## InP(100)-(2×2), ending in P dimers with one H each, recoil ejection of H from the surface, kick along the outward normal to the H atom, which has 1 H-P bond to the surface and is outermost, 1.39 nm² cell at 0 K, one trajectory after a recoil of 3.532 eV
r2SCAN molecular dynamics results
attractive force drawing H back to the surface after 2.22 fs: 3.24 eV/Å
attractive force drawing H back to the surface after 5.36 fs: 1.66 eV/Å
attractive force drawing H back to the surface after 10.44 fs: 0.57 eV/Å
attractive force drawing H back to the surface after 18.03 fs: 0.19 eV/Å